Simulation summary

- hexagonal-diamond germanium [P63/mmc, #194], +4.5% shear strain between [0001] and [11-20]: LDA strain energy 5.697 meV/atom, τ 1.833 GPa
- trigonal Ru2SrO6 [P-31m, #162], -4.5% biaxial strain in the (0001) plane: r2SCAN strain energy 42.20 meV/atom, mean in-plane stress (negative in compression) -10.32 GPa
- monoclinic Ga2In3Sc3N8 [P2/m, #10], +2.4% biaxial strain in the (010) plane: PET-OMat-S+D3(BJ) (machine-learned potential) strain energy 14.42 meV/atom, mean in-plane stress (negative in compression) 8.236 GPa
- 15R-zinc(II) sulfide, -0.8% biaxial strain in the (0001) plane: PBEsol strain energy 1.229 meV/atom, mean in-plane stress (negative in compression) -1.292 GPa